DFT results

## monoclinic LiMnI₃ (C2/m, no. 12)
r2SCAN+U+rVV10 results
net magnetic moment μ: 0.00 μB/atom

## monoclinic MgTi₅O₁₀ (P2₁/m, no. 11)
r²SCAN results
net magnetic moment μ: 0.12 μB/atom

## La3CrWO6S3 (P63/m)
r²SCAN results
net magnetic moment μ: 0.00 μB/atom

## Bi5Fe2O12 (C2/m)
r2SCAN+U results
net magnetic moment μ: 0.00 μB/atom

## FeVCl6 (C2/c)
r2SCAN+U+rVV10 results
net magnetic moment μ: 0.00 μB/atom

## orthorhombic Ba₂YCu₃O₇ (Pmmm, no. 47)
r²SCAN results
net magnetic moment μ: 0.00 μB/atom

## Ba2CuF6 (Cmce)
r²SCAN results
net magnetic moment μ: 0.11 μB/atom

## orthorhombic Lu₃Ti₄O₁₂ (Pnma, no. 62)
r2SCAN+U results
net magnetic moment μ: 0.00 μB/atom